Calculations on a surface Al atom (bonded to 9 Al, and to Cl of the adsorbate; 0.1 Å above the adsorbate-free surface's top heavy atom) beside the adsorbed product of the step BCl3 → BCl2* + Cl* on bare (111)-oriented aluminum surface (θ = 0.91 nm⁻²) with r2SCAN+rVV10 (remark: the product may have lower forms) yield a shortest Al–Al bond of 2.76 Å, a max. Al-Al bond distance of 2.95 Å and an aluminum–chlorine bond distance to the adsorbate of 2.44 Å.